[r2SCAN meta-GGA] InBr in Fm-3m: mass per unit volume = 4.44 g/cc, cohesive energy Ec = 2.58 eV per atom [experiment: InBr (orthorhombic, Cmcm): density 4.96 g/cm³ (298 K)]
[HSE06 hybrid DFT] Na4TiS4 in I-42m: calculated minimum direct band gap = 3.68 eV, mass per unit volume = 1.77 g/cc, formation energy ΔEcp relative to the most competing phases = 49 meV atom⁻¹
[an independent-particle absorption spectrum (r2SCAN+rVV10, shifted to HSE06's gap)] KNb2Cl11 in P-1: birefringence at 589 nm = 0.117, real refractive index (589 nm) = 2.17, calculated optical absorption edge minus bandgap = 0.29 eV
[r2SCAN+rVV10] AgBrCl4 in I4/mcm: mass per unit volume = 3.81 g/cc, cohesive energy Ec = 1.91 eV per atom
[r2SCAN meta-GGA] Pt3Al5Si in P3m1: magnetic moment per atom = 0.00 Bohr magnetons per atom
[r2SCAN meta-GGA] K2NaP in F-43m, temperature: 600, doping: 21: maximum n-type power factor along the best axis at 600 K (τ = 10 fs) = 4.8 μW/(cm K²), hole transport effective mass at 600 K and a carrier density of 10²¹ cm⁻³ = 3.63 mₑ, p-type Fermi surface complexity factor Nv*K* (10²¹ cm⁻³, 600 K) = 2.9, doping-optimized p-type power factor along the most favorable axis at 600 K for a 10 fs scattering time = 48.8 μW/(cm K²)
[r2SCAN meta-GGA] Na7LiO4 in R3m: pressure dependence of the mean index of refraction d⟨n⟩/dP = -4.77 10⁻³ per GPa, stress-optical constant C_max = 7.07 per TPa, highest AO figure of merit for longitudinal acoustic waves = 2.28 10⁻¹⁵ s³/kg, largest Brillouin scattering figure of merit n⁷p²/ρv = 74.7 10⁻⁹ m² s/kg
[HSE06 hybrid DFT] Ca2RhH7 in Fm-3m: calculated band gap = 1.73 eV